Calculated properties

CaLaRu2Si4 in Pm; r2SCAN meta-GGA; interband imaginary permittivity ε″ at 0.5 eV 53; interband imaginary permittivity ε″ at 0.75 eV 33; interband imaginary permittivity ε″ at 1 eV 22; interband imaginary permittivity ε″ at 1.25 eV 16; interband imaginary permittivity ε″ at 1.5 eV 16; interband imaginary permittivity ε″ at 2 eV 14
Ti4NiRu3 in Pmmm; r2SCAN meta-GGA; mean net atomic charge of Ti from Bader analysis 1.41 e; mean net atomic charge of Ni from Bader analysis -1.07 e; mean net atomic charge of Ru from Bader analysis -1.53 e
CaZr(AsO4)2 in C2/m; r2SCAN meta-GGA; pressure derivative of the band gap 9.9 meV/GPa; calculated ∂Eg/∂(ln V) -0.50 eV; calculated aV (lowest direct gap) -0.37 eV; incompressibility K 50.6 GPa
Mg2HfPt3 in P-3m1; r2SCAN meta-GGA; hyperbolic spectral bandwidth Δ(ħω) 0.00 eV; ⟨ε2^inter⟩ (800–2500 nm) 36
BaNd2O4 in Pnma; r2SCAN meta-GGA; electron effective mass me* along the b direction 0.50 m_0; electron mass parallel to the c-axis 0.82 m_0; electron effective mass along [100] 1.1 m_0
NpSe2S in P21/m; r2SCAN+rVV10; dNN(Se–Se) 2.33 angstrom; dNN(Np–S) 2.75 angstrom
SrY4Au5 in P4/mmm; r2SCAN meta-GGA; occupation n_4d per Y atom 2.2; DOS-weighted average of E − EF over occupied Y 4d states -2.61 eV; occupation n_5d per Au atom 9.6; DOS-weighted average of E − EF over occupied Au 5d states -4.96 eV
C14H16CuN2O6 in P-1; r2SCAN+rVV10; saturation magnetization 0.032 T
Ti3Ni4In in P4/mmm; r2SCAN meta-GGA; 11 component of the elastic stiffness tensor in Voigt notation 255 GPa; 12 component of the elastic stiffness tensor in Voigt notation 112 GPa; 13 component of the elastic stiffness tensor in Voigt notation 133 GPa; 33 component of the elastic stiffness tensor in Voigt notation 200 GPa; 44 component of the elastic stiffness tensor in Voigt notation 53.3 GPa; 66 component of the elastic stiffness tensor in Voigt notation 33.6 GPa
CsHSO4 in P21/c; r2SCAN shifted to the HSE06 gap; static refractive index n(0) 1.53; high-frequency dielectric constant ε∞ 2.35; refractive index at 589 nm 1.54; birefringence in the long-wavelength limit 0.016; birefringence Δn at 589 nm 0.017; Abbe number 81
Ba3P2S8 in P21/c; r2SCAN+rVV10; 44 component of the elastic stiffness tensor in Voigt notation 19.8 GPa; 55 component of the elastic stiffness tensor in Voigt notation 16.0 GPa; 66 component of the elastic stiffness tensor in Voigt notation 15.5 GPa; 15 component of the elastic stiffness tensor in Voigt notation -2.4 GPa; 25 component of the elastic stiffness tensor in Voigt notation -1.2 GPa; 35 component of the elastic stiffness tensor in Voigt notation -1.1 GPa
ZrNbAs in I4/mmm; r2SCAN meta-GGA; mean net atomic charge of Zr from Bader analysis 1.36 e; mean net atomic charge of Nb from Bader analysis 0.40 e; mean net atomic charge of As from Bader analysis -1.76 e